First-principles data

HfZrTaS6 [Cm], sheet, 1-layer-thick film by optB88-vdW => E_vac − EF 5.48 eV
(100) rutile VO2 surface [P42/mnm], 13.6 Å slab by LDA => E_vac − EF 6.03 eV [lab value: VO2 (P21/c): work function = 4.81 eV]
(111) L12 PdCu3 surface, 6.4 Å slab by PW91 => E_vac − EF 4.89 eV
(100) PdNiSi2 surface [Pmn21], 10.2 Å slab by PBE => E_vac − EF 4.69 eV